SrZn2AsSb (space group P3m1, #156) was studied in MACE-MPA-0 (machine-learned potential), where its shear modulus (Hill average) equals 18.37 GPa, its Young's modulus (Hill average) equals 48.83 GPa, its elastic constant C11 equals 83.53 GPa, its elastic constant C12 equals 30.80 GPa, its elastic constant C13 equals 31.21 GPa and its elastic constant C33 equals 74.53 GPa.

Within DFT (PBEsol), an isolated sheet of NbSe2 (niobium(IV) selenide) (under +2.4% of biaxial strain in its plane) is found to have a lattice constant a of 3.503 Å and a height between the outermost atoms of 3.289 Å.

Within PBE+D4, the (110) surface of diaspore (HAlO2) (space group Pnma) (4.1 Å film) is found to have a theoretical smallest direct gap of 3.976 eV.

MgNi4O5 (space group R-3m, #166) was studied in DFT (PBEsol), where its lattice constant a equals 2.945 Å and its lattice constant c equals 35.36 Å.

A (10-10) slab of LiI (lithium iodide) (space group P6_3mc, #186) (4.0 Å film) was studied in PBE+D3(BJ), where its surface energy equals 0.22 J/m2.

Within DFT (PBEsol), a Zn-on-Ag substitution in Ti2Ag (space group I4/mmm, #139) (1 in 9) is found to have a substitution energy of -0.19 eV.

A neutral missing Mo atom in hexagonal molybdenum(IV) telluride (24-atom cell) was studied in DFT-LDA, where its theoretical gap between filled and empty levels equals 0.000 eV.

Within DFT (PBEsol), C38-type manganese aluminum germanide is found to have a magnetic moment of 0.61 μB/atom. As measured, MnAlGe (P4/nmm) has a saturation moment per atom of 0.567 μB (Cu2Sb type).

Within r2SCAN meta-GGA, VNbC2(11-20) (space group P-6m2, #187) (4.4 Å film) is found to have a work function of 3.83 eV.

An As-on-Si substitution (next to 1 Mo, 5 Si and 4 W) in W2MoSi6 (space group Fmmm, #69) (1 in 18) was studied in PET-OMAD-S (machine-learned potential), where its substitution energy equals 1.06 eV.

Within DFT (PBEsol), a neutral missing O atom in calcite-type gallium orthoborate (40-atom cell) is found to have a mean outward shift of the defect site's first shell of neighbours of -0.107 Å and a largest shift of a host atom of 0.426 Å.

Within DFT (PBE), the (010) surface of M'-YTaO4 (space group P2/c) (5.5 Å film) is found to have an ionization potential of 7.64 eV.

A (010) slab of sinoite (disilicon dinitride oxide) (11.0 Å film) was studied in PW91 (remark: doubtful: it includes the strain energy of another functional's geometry), where its surface energy equals 2.17 J/m2.

The (11-20) surface of MgZnO2 (space group P3m1) (8.2 Å film) was studied in HSE06@PBE, where its ionization potential equals 7.23 eV.

V2RhCoGe2(100) (space group Pmn2_1, #31) (3.7 Å film) was studied in SevenNet-l3i5 (machine-learned potential), where its surface energy equals 1.58 J/m2.

Within Stillinger-Weber (force field), Zn3CdHg2S6 (space group P1, #1) is found to have a transverse speed of sound in a polycrystal of 2.118 km/s and an elastic Debye temperature of 251.6 K.

Within DFT (PBEsol), NbVO5(010) (space group Cm, #8) (7.4 Å film) is found to have a surface energy of 0.49 J/m2.

MoSTe (space group Cm, #8) was studied in rVV10, where its hole mass (harmonic mean over directions) equals 1.236 m_e.

Within DFT (PBE), a (11-20)-cut slab of TaN (tantalum(III) nitride) (about 7 Å thick, with V for the outermost Ta) is found to have a density of states within about 0.2 eV of the Fermi level of 0.326 states/eV per atom, a spin polarisation near the Fermi level of 19.43 % and a largest spin moment on one atom of 1.466 μB.

A Ga-on-Pt substitution in NiAs-type PtSb (1 in 16) was studied in DFT (PBE), where its substitution energy equals 0.84 eV.

A neutral missing Si atom (next to 3 Nb, 5 Si and 2 W) in NbWSi4 (space group Cmmm, #65) (36-atom cell, from the pure elements) was studied in optB88-vdW (remark: doubtful: it includes the strain energy of another functional's geometry), where its formation energy equals 2.60 eV.

Within DFT (PBEsol), a (010)-cut slab of Ta2O5 (ditantalum pentoxide) (about 13 Å thick, with S for the outermost O) is found to have a mean distance to the nearest neighbour of 2.026 Å, a height between the outermost atoms of 12.94 Å and a distance from a replaced site to the nearest atom of the rest of the film of 2.232 Å.

A Ge-on-vanadium substitution in vanadium(IV) oxide(R) (1 in 8) was studied in DFT (PBEsol), where its substitution energy equals 2.39 eV.

A (001)-cut slab of HfNi4As2 (about 8 Å thick (on the ordered crystal's own axes), with Co for the outermost Ni) was studied in DFT (PBE), where its density of states within about 0.2 eV of the Fermi level equals 1.035 states/eV per atom, its spin polarisation near the Fermi level equals -36.90 % and its largest spin moment on one atom equals 1.335 μB.